Simulation summary

r2SCAN run on In7AlAs8 (Pmm2, no. 25) finished: cell length a = 4.281 angstrom, b = 8.566 angstrom, length of lattice vector c = 12.09 angstrom, ρ_calc = 5.356 g/cm^3, average nearest-neighbour interatomic distance = 2.595 angstrom, shortest As–neighbor distance in the first coordination shell = 2.481 angstrom
PBEsol run on InGa3Sb4 (P3m1, no. 156), -1.5% biaxial strain in the (0001) plane finished: cell length a = 4.316 angstrom, length of lattice vector c = 14.56 angstrom, ρ_calc = 5.734 g/cm^3, average nearest-neighbour interatomic distance = 2.656 angstrom, shortest Ga–neighbor distance in the first coordination shell = 2.642 angstrom, maximum first-shell bond length around gallium = 2.657 angstrom
PBE run on SnGe2SiO8 (Pmmm, no. 47) finished: cell length a = 2.945 angstrom, b = 6.338 angstrom, length of lattice vector c = 6.456 angstrom, ρ_calc = 5.789 g/cm^3, average nearest-neighbour interatomic distance = 1.879 angstrom, shortest Si–neighbor distance in the first coordination shell = 1.780 angstrom
PBE run on Mn2TlSb2 (Iba2, no. 45) finished: cell length a = 7.430 angstrom, b = 8.694 angstrom, length of lattice vector c = 7.745 angstrom
PBE run on ScMnP (I41md, no. 109) finished: cell length a = 3.724 angstrom, length of lattice vector c = 41.71 angstrom
PBE run on Ga2AlP3 (P3m1, no. 156), +1% biaxial strain in the (11-20) plane finished: cell length a = 3.918 angstrom, length of lattice vector c = 9.628 angstrom, ρ_calc = 3.391 g/cm^3, average nearest-neighbour interatomic distance = 2.390 angstrom, shortest Ga–neighbor distance in the first coordination shell = 2.390 angstrom, maximum first-shell bond length around gallium = 2.408 angstrom
PBE run on Si2CO6 (C2, no. 5) finished: cell length a = 7.670 angstrom, b = 4.887 angstrom, length of lattice vector c = 5.149 angstrom, ρ_calc = 2.825 g/cm^3, average nearest-neighbour interatomic distance = 1.499 angstrom, conventional unit-cell parameter β = 90.95 degrees
rVV10 run on Hf3VS8 (P-3m1, no. 164), -2% biaxial strain in the (0001) plane finished: cell length a = 3.526 angstrom, length of lattice vector c = 23.38 angstrom, ρ_calc = 5.560 g/cm^3, average nearest-neighbour interatomic distance = 2.514 angstrom, shortest Hf–neighbor distance in the first coordination shell = 2.539 angstrom, maximum first-shell bond length around hafnium = 2.539 angstrom
PBE run on PbRuO4 (Cmmm, no. 65) finished: cell length a = 6.873 angstrom, b = 6.926 angstrom, length of lattice vector c = 3.276 angstrom, ρ_calc = 7.928 g/cm^3, average nearest-neighbour interatomic distance = 2.025 angstrom, shortest Pb–neighbor distance in the first coordination shell = 2.199 angstrom
PBE run on Li2MnFeO4 (P2, no. 3) finished: cell length a = 2.884 angstrom, b = 5.916 angstrom, ρ_calc = 4.278 g/cm^3, average nearest-neighbour interatomic distance = 1.999 angstrom, conventional unit-cell parameter β = 90.42 degrees, shortest O–neighbor distance in the first coordination shell = 1.920 angstrom
PBEsol run on MgPb2S2Se (Imm2), -3% biaxial strain in the (001) plane finished: cell length a = 3.879 angstrom, b = 5.697 angstrom, length of lattice vector c = 12.58 angstrom, ρ_calc = 6.948 g/cm^3, average nearest-neighbour interatomic distance = 2.734 angstrom, shortest Mg–neighbor distance in the first coordination shell = 2.583 angstrom
PBE run on CaMgPt6O8 (Pm-3, no. 200) finished: cell length a = 5.820 angstrom, ρ_calc = 11.48 g/cm^3, average nearest-neighbour interatomic distance = 2.119 angstrom